At the PBEsol level, Sc3Zr2N4 (R-3m) shows a cell volume per atom of 12.9 Å3/atom.
At the r2SCAN level, Si substituting for Nb in fergusonite YNbO4 (C2/c) (1 in 4) shows a net spin magnetisation per cell of 1 Bohr magnetons and a maximum spin magnetic moment on a single atom of 0.161 Bohr magnetons.
According to PET-OMAD-S (machine-learned potential), CaSn2Bi2 (R-3m) has a cell volume per atom of 31.5 Å3/atom.
At the r2SCAN level, a (001)-oriented Sc3Se surface (Cmcm) (4.2 Å thin film) shows an electron work function of 3.10 eV.
At the HSE06 level, a (100)-oriented Cd2Zn3S2Se3 surface (Imm2) (4.0 Å thin film) shows a computed band gap of 3.01 eV.
At the rVV10 level, ZrReS4 (C2/m) shows a N(E) within ~0.4 eV of E_F of 0.450 states/eV per atom, a Hill-averaged shear modulus G_H of 20.92 GPa, an E_Hill of 54.20 GPa and an isotropic Poisson ratio (VRH) of 0.295.
According to r2SCAN, a Ti substitutional on Al in chalcopyrite silver aluminum diselenide (1 of 10 replaced) has a ΔE_sub of 0.03 eV.
According to HSE06, neutral Ag on the As site (site 1 of 2) in Ba8AgAs5 (I-4) (calculated in a cell of 28 atoms) (remark: doubtful: the moment doesn't fit the electron count, so bands are partly filled on this k-mesh) has a computed largest gap near E_F of 1.020 eV, a computed highest occupied to lowest unoccupied eigenvalue gap of 0.000 eV, a net spin magnetisation per cell of 1 Bohr magnetons and a maximum spin magnetic moment on a single atom of 0.096 Bohr magnetons.
At the mBJ level, a neutral vacant Ga site (site 1 of 2) in Ga2Al3BAs6 (Pm) (calculated in a cell of 24 atoms) (remark: doubtful: the cell, or its vacuum, may be too small for this result) shows a computed largest gap near E_F of 1.325 eV.
At the mBEEF level, a neutral S vacancy in Pb2STe (P-1) (32-atom cell) shows a computed largest gap near E_F of 0.544 eV and a computed highest occupied to lowest unoccupied eigenvalue gap of 0.442 eV.
At the r2SCAN level, a Mg substitutional on Pb in Zr5Pb3 (P63/mcm) (1 of 12 replaced) shows a N(E) within ~0.4 eV of E_F of 0.641 states/eV per atom.
At the optB88-vdW level, a (001)-oriented Hf2Ti2N3 surface (C2/m) (15.2 Å thin film) shows a N(E) within ~0.2 eV of E_F of 0.573 states/eV per atom.